At the r2SCAN level, orthorhombic CsCuO in No. 63 shows a net moment of 0.00 μB per atom.

According to r2SCAN, tetragonal Cr₃MnAl₂(001) surface in No. 99 (remark: on the Cr side of (001), next to Cr) has a barrier to splitting adsorbed H2 in r2SCAN of 0.13 eV, a barrier to splitting gaseous H2 in r2SCAN of 0.035 eV and a transition-state energy for splitting H2 in r2SCAN of 0.03 eV.

At the r²SCAN+U+rVV10 level, monoclinic Mn₃Ga₂O₈ in No. 12 shows a largest atomic moment of 3.28 μB, a magnetisation of 0.00 T and a lead of parallel spins over the best other order of -17 meV per magnetic atom.

According to r2SCAN, triclinic La₁₁V₄O₂₆ in No. 2 (remark: the magnetic order is undecided) has a net moment of 0.02 μB per atom.